Calculated properties

r2SCAN run on polar orthorhombic (Pca21) ZrO₂ with N on 1.56% of the anion sites and Cl on 1.56% of the anion sites, unstrained Zr₃₂O₆₂NCl supercell (remark: not checked against measurements) finished: B_VRH = 198 GPa, isotropic aggregate shear modulus, (G_V + G_R)/2 = 103 GPa
r2SCAN run on Si (Fd-3m, #227), Zr interstitial at the Lomer dislocation, Burgers vector 1/2⟨110⟩, line along ⟨110⟩, glide plane (001), core structure: 5/7 ring, one defect per 15.4 Å of line (remark: the crystal between the cell's cores is strongly sheared) finished: shortest interatomic distance from Zr in the bulk crystal (charge state +1) = 2.52 Å, Löwdin atomic charge on Zr in the bulk (q = +1) = 0.15 e, Hirshfeld moment on the Zr atom in the bulk crystal (q = +1) = 0.88 μB
rev-vdW-DF2 run on pristine Ru(0001), band of the C-H stretch of CH bonded to two C and two Ru (one mode per cell) at the reacting site before the step C5H5* → C5H4* + H* (earlier: Cp is adsorbed alone), lateral cell size 1.0 nm² finished: average interatomic distance in the bonds that stretch = 1.097 Å
RPBE + transition-state theory with a kT/h prefactor run on oxygen vacancy near the GeO₂/Ge(001) interface, 5.1 Å into the amorphous GeO2 from interface 2, total charge 0, reaction: Ge-Ge + HF → Ge-F + H-Ge (remark: one path at one site in one model; may include a change elsewhere in the stack; not checked against measurements) finished: base-10 logarithm of the zero-point-corrected forward rate in s⁻¹ at 125 °C = -0.9, base-10 logarithm of the zero-point-corrected forward rate in s⁻¹ at 400 °C = 5.0, zero-point-corrected log10 of the reverse reaction rate in s⁻¹ at 125 °C = -7.8, zero-point-corrected log10 of the reverse reaction rate in s⁻¹ at 400 °C = 0.9
ωB97M-V/SMD//B3LYP-D4 with no outer waters run on aqueous [Ge(C2H2O3)(OH)4]²⁻, octahedral, singlet, ligand bound by 1 alcohol O and 1 carboxyl O; ligand, in any protonation state: glycolate finished: Ge–O Wiberg bond order to the ligand's alcohol group = 0.54, Ge-O(carboxyl) bond order (Wiberg) = 0.36, lowest Ge–OH Wiberg bond index = 0.56, max. WBI(Ge–OH) = 0.59
r2SCAN run on hexagonal La2O3 (P-3m1), Hf on La's site next to interstitial O, charge -1, C3 but nearly C3v symmetry, local vibrational mode: the highest of 4, an asymmetric Hf-O-O stretch (remark: its lab check passed, but had no case like this; the structure may be metastable in r2SCAN) finished: change in harmonic vibrational frequency upon ¹⁸O labeling of the ¹⁶O atom of the defect = -27.3 cm^-1
PBEsol on HSE06 geometries run on alpha-Al₂O₃ (R-3c, #167), Ga_Al–C_O complex, charge 0, spin 1, about C1 symmetry, nucleus: Al with 5 O at 1.85 to 1.99 Å and 1 C at 1.94 Å, 1.94 Å from the atom with the most spin finished: ²⁷Al quadrupolar coupling constant = -9.55 MHz, ∫(ρ↑ − ρ↓) dV over the atom's Voronoi cell = 0.036 electrons
r2SCAN with HSE06 band edges run on cubic InAl3As4 (P-43m, #215), Br dopant on an As site, an ordered alloy finished: (+2/0) defect level above the top of the valence band = 1.49 eV, (+2/0) defect level below the bottom of the conduction band = 0.66 eV